First-principles data

SiSn [Pnnm]
functional: GGA-PBEsol
speed of sound (shear waves, polycrystal): 2.908 km s⁻¹
elastic Debye temperature θ$_{D}$: 321.3 K

Y3MnO [P4/mbm]
functional: GGA-PBEsol
speed of sound (shear waves, polycrystal): 2.853 km s⁻¹
elastic Debye temperature θ$_{D}$: 347.0 K